DFT results

Calculations on a two-dimensional (2D) nanosheet of GeBi₂Te₄ (biaxial strain ε_∥ = +1%) with DFT (PBEsol) yield a mean nearest-neighbor separation of 3.006 Å, a thickness t measured between outermost atomic centres of 11.01 Å, a shortest bond length from Ge to its first coordination sphere of 2.827 Å and a maximum first-shell bond length around germanium of 2.827 Å.
With DFT (PBEsol), we obtain for Nb2CN (space group Cmmm) (+1.5% shear strain between [010] and [001]) a mean nearest-neighbor separation of 2.176 Å, a shortest bond length from Nb to its first coordination sphere of 2.137 Å and a maximum first-shell bond length around niobium of 2.272 Å.
With DFT (PBE), we obtain for Sr2HfRuO6 (space group P4/mmm) (+3% biaxial strain in the (110) plane, other dimensions held) a mean nearest-neighbor separation of 2.213 Å, a shortest bond length from Ru to its first coordination sphere of 1.991 Å and a maximum first-shell bond length around ruthenium of 2.089 Å.
With DFT (PBE), we obtain for Sn₂SrSi₂ (space group P-3m1) (under uniaxial strain of +2.25% in the [0001] direction, other dimensions fixed) a mean nearest-neighbor separation of 2.853 Å, a shortest bond length from Sn to its first coordination sphere of 2.732 Å and a maximum first-shell bond length around tin of 2.817 Å.
Calculations on ordered Hf₀.₇₅Zr₀.₂₅O₂ (space group P1) (+1.5% shear deformation between [010] and [001]) with DFT (PBEsol) yield a mean nearest-neighbor separation of 2.069 Å, a shortest bond length from Zr to its first coordination sphere of 2.051 Å and a maximum first-shell bond length around zirconium of 2.265 Å.
Calculations on ordered GaSe₀.₂₅S₀.₇₅ (space group P3m1) ((0001) in-plane biaxial strain of +1.5%, no out-of-plane cell relaxation) with PBE+D3(BJ) yield a mean nearest-neighbor separation of 2.403 Å, a shortest bond length from S to its first coordination sphere of 2.382 Å and a maximum first-shell bond length around sulfur of 2.385 Å.
With DFT (PBEsol), we obtain for CoPtCu (space group P3m1) (+1.6% biaxial strain in the (0001) plane, other dimensions held) a mean nearest-neighbor separation of 2.547 Å, a shortest bond length from Pt to its first coordination sphere of 2.618 Å and a maximum first-shell bond length around platinum of 2.692 Å.
Calculations on CuCoZr₄ (space group I422) (in the unit cell of Zr₄CoAu) with DFT (PBE) yield a mean nearest-neighbor separation of 2.775 Å and an average of the 10 shortest interatomic distances from the Cu site of 2.796 Å.
With DFT (LDA), we obtain for orthorhombic NiGe (+4.5% shear deformation between [010] and [001]) a mean nearest-neighbor separation of 2.303 Å, a shortest bond length from Ni to its first coordination sphere of 2.303 Å and a maximum first-shell bond length around nickel of 2.845 Å.
With DFT (r2SCAN), we obtain for SnLi₂ (space group Fm-3m) (in the unit cell of Mg₂Sn) a mean nearest-neighbor separation of 2.923 Å and an average of the 4 shortest interatomic distances from the Li site of 2.923 Å.
With DFT (PBEsol), we obtain for Nb3TaO8 (space group C222) (+2.25% shear strain between [100] and [001]) a mean nearest-neighbor separation of 1.981 Å, a shortest bond length from O to its first coordination sphere of 1.954 Å and a maximum first-shell bond length around oxygen of 2.216 Å.
Calculations on ordered InAs₀.₅Sb₀.₅ (space group P3m1) with DFT (PBEsol) yield a mean nearest-neighbor separation of 2.689 Å, an a-axis length of 4.449 Å, a c of 7.326 Å and an average of the 4 shortest interatomic distances from the In site of 2.734 Å.
Calculations on ordered Ge₂.₅Si₀.₅N₄ (space group R-3m) ((10-10) in-plane biaxial strain of +2%, no out-of-plane cell relaxation) with DFT (PBEsol) yield a mean nearest-neighbor separation of 1.935 Å, a shortest bond length from Ge to its first coordination sphere of 1.909 Å and a maximum first-shell bond length around germanium of 2.024 Å.
With DFT (PBEsol), we obtain for a sheet of C (+1.6% biaxial strain in its plane) a mean nearest-neighbor separation of 1.444 Å, a thickness t measured between outermost atomic centres of 0.000 Å, a shortest bond length from C to its first coordination sphere of 1.444 Å and a maximum first-shell bond length around carbon of 1.444 Å.
With DFT (PBE), we obtain for Tl₂Ni₃CrSe₄ (space group P-4m2) (under uniaxial strain of +1% in the [001] direction, other dimensions fixed) a mean nearest-neighbor separation of 2.582 Å, a shortest bond length from Cr to its first coordination sphere of 2.422 Å and a maximum first-shell bond length around chromium of 2.771 Å.
With PBE+D3(BJ), we obtain for ordered ZrBr₁.₅Cl₂.₅ (space group P1) ((001) in-plane biaxial strain of +2%, no out-of-plane cell relaxation) a mean nearest-neighbor separation of 2.449 Å, a shortest bond length from Zr to its first coordination sphere of 2.330 Å and a maximum first-shell bond length around zirconium of 2.824 Å.
Calculations on zinc-blende GeC (space group F-43m) (under uniaxial strain of +3.6% in the [111] direction, other dimensions fixed) with DFT (PBE) yield a mean nearest-neighbor separation of 2.007 Å, a shortest bond length from C to its first coordination sphere of 2.007 Å and a maximum first-shell bond length around carbon of 2.054 Å.
With DFT (PBEsol), we obtain for a sheet of BiInSb4Te9 (+1.6% biaxial strain in its plane) a mean nearest-neighbor separation of 3.000 Å, a thickness t measured between outermost atomic centres of 7.273 Å, a shortest bond length from Sb to its first coordination sphere of 2.942 Å and a maximum first-shell bond length around antimony of 3.183 Å.
Calculations on GaIn₂P₂Sb (space group P3m1) (in the unit cell of In₂GaAs₂Sb) with DFT (PBEsol) yield a mean nearest-neighbor separation of 2.586 Å and an average of the 4 shortest interatomic distances from the P site of 2.588 Å.
Calculations on AlBiPAs (space group Pmm2) (in the unit cell of InAlPAs) with DFT (PBE) yield a mean nearest-neighbor separation of 2.426 Å and an average of the 4 shortest interatomic distances from the Bi site of 2.726 Å.
Calculations on NbAlN₂Br₂ (space group Pm) ((100) in-plane biaxial strain of +1%, no out-of-plane cell relaxation) with PBE+D3(BJ) yield a mean nearest-neighbor separation of 2.199 Å, a shortest bond length from N to its first coordination sphere of 1.921 Å and a maximum first-shell bond length around nitrogen of 1.999 Å.
Calculations on a two-dimensional (2D) nanosheet of TiGePTe₂ (biaxial strain ε_∥ = -1%) with DFT (PBEsol) yield a mean nearest-neighbor separation of 2.639 Å, a thickness t measured between outermost atomic centres of 6.885 Å, a shortest bond length from Ge to its first coordination sphere of 2.641 Å and a maximum first-shell bond length around germanium of 2.822 Å.
With DFT (PBE), we obtain for CoNiF4 (space group Cmmm) (+1.2% shear strain between [001] and [010]) a mean nearest-neighbor separation of 2.022 Å, a shortest bond length from Co to its first coordination sphere of 2.026 Å and a maximum first-shell bond length around cobalt of 2.059 Å.
Calculations on Bi₂O₂Te (space group I4/mmm) (in the unit cell of Bi₂O₂Se) with DFT (LDA) yield a mean nearest-neighbor separation of 2.476 Å and an average of the 20 shortest interatomic distances from the Te site of 3.499 Å.
With DFT (PBEsol), we obtain for AlIn₂As₂Sb (space group Imm2) (in the unit cell of In₂AlP₂Sb) a mean nearest-neighbor separation of 2.536 Å and an average of the 4 shortest interatomic distances from the As site of 2.549 Å.
With DFT (r2SCAN), we obtain for Pd₂Pt₂GeSi₃ (space group Pm) (+3% shear deformation between [100] and [010]) a mean nearest-neighbor separation of 2.436 Å, a shortest bond length from Pd to its first coordination sphere of 2.431 Å and a maximum first-shell bond length around palladium of 2.998 Å.
Calculations on a sheet of SnPtSe4 with DFT (PBE) yield a mean nearest-neighbor separation of 2.570 Å, a thickness t measured between outermost atomic centres of 3.018 Å, an a-axis length of 3.810 Å, a unit-cell parameter b of 6.581 Å and an average of the 3 shortest interatomic distances from the Se site of 2.634 Å.
Calculations on a two-dimensional (2D) nanosheet of TiZrSeS₃O₂ (biaxial strain ε_∥ = +2%) with DFT (PBEsol) yield a mean nearest-neighbor separation of 2.066 Å, a thickness t measured between outermost atomic centres of 6.011 Å, a shortest bond length from O to its first coordination sphere of 1.728 Å and a maximum first-shell bond length around oxygen of 1.855 Å.
Calculations on Mo₃TaN₄ (space group P2/m) (under uniaxial strain of +2.25% in the [001] direction, other dimensions fixed) with DFT (r2SCAN) yield a mean nearest-neighbor separation of 2.205 Å, a shortest bond length from Ta to its first coordination sphere of 2.207 Å and a maximum first-shell bond length around tantalum of 2.216 Å.
Calculations on SnMg₂GeN₄ (space group Pc) ((001) in-plane biaxial strain of +2%, no out-of-plane cell relaxation) with DFT (PBEsol) yield a mean nearest-neighbor separation of 1.963 Å, a shortest bond length from N to its first coordination sphere of 1.886 Å and a maximum first-shell bond length around nitrogen of 2.149 Å.
With rev-vdW-DF2, we obtain for GeMoCSn (space group R3m) (in the unit cell of GeVCSn) a mean nearest-neighbor separation of 2.225 Å and an average of the 3 shortest interatomic distances from the Mo site of 2.027 Å.
With DFT (PBE), we obtain for MnCd₂S₂Se (space group P3m1) (in the unit cell of Cd₂ZnS₂Se) a mean nearest-neighbor separation of 2.516 Å and an average of the 4 shortest interatomic distances from the Mn site of 2.483 Å.